{"formula": "cubic Hf2 Rh1 Ru1", "sg": "Fm-3m", "xc": "r²SCAN", "near-Fermi-level density of states (DOS, window half-width ≈ 0.2 eV) [states/eV per atom]": 0.735, "G_VRH [GPa]": 52.61, "Hill Young's modulus E_H [GPa]": 145.2, "elastic modulus C11 [GPa]": 245.6, "elastic modulus C12 [GPa]": 180.6, "elastic modulus C44 [GPa]": 72.63}